DFT results

crystal & symmetry & case & theory & remark & result \\
\hline
zinc-blende InP & F-43m & Pd on In's site & r2SCAN+rVV10 with HSE06 band edges & such peaks were too low in GaN & E_em (radiative h⁺ capture, initial charge -1) 0.64 eV \\
solid Al(iPr-guan)2(NMe2) & - & molecular crystal, space group C2/c, Z = 2 in the primitive cell & rev-vdW-DF2 & this method missed its lab check on differences between like compounds; this functional's sublimation energies depend on the pseudopotentials & static sublimation energy without vibrational contributions 136.1 kJ/mol; ΔH_subl at 298 K (est., static energy less 2RT) 131.1 kJ/mol; cohesive energy of the crystal relative to unrelaxed molecules 144.5 kJ/mol; ΔE_intra (crystal conformation → relaxed gas-phase conformation) -8.5 kJ/mol \\
bare Cu(111) versus hydroxylated monoclinic ZrO2(-111), with 4.5 bridging OH per nm² & - & initial uptake of tetrakis(tert-butoxo)hafnium with no inhibitor, precursor at 10 Pa & transition-state theory on r2SCAN+rVV10 (no better than guessing on published processes) & this method missed its lab check on sticking probabilities; first steps on ideal surfaces, not a film's selectivity; this approach missed its lab check on selectivity & lg of the substrate-to-substrate uptake rate ratio, Cu(111) divided by ZrO₂, T = 150 °C 0.0; lg of the substrate-to-substrate uptake rate ratio, Cu(111) divided by ZrO₂, T = 250 °C -1.0 \\
HfO₂/SiO₂/Si₀.₇₅Ge₀.₂₅(001) (channel strained to Si) & - & Si atom (bonded to 4 O at 1.60 to 1.64 Å; 3.0 Å into the amorphous SiO2 from the Si0.75Ge0.25/SiO2 interface at the channel's upper face) in a stack & HSE06 ΔSCF & atoms' shifts narrowly missed their lab check; one small model of the interface; the alloy is an ordered stand-in; the frozen core made Si's shifts 12% too large in test molecules; includes this model's interface dipole & E_B − ⟨E_B⟩ for Si 2p (average taken inside the Si₀.₇₅Ge₀.₂₅) 3.97 eV \\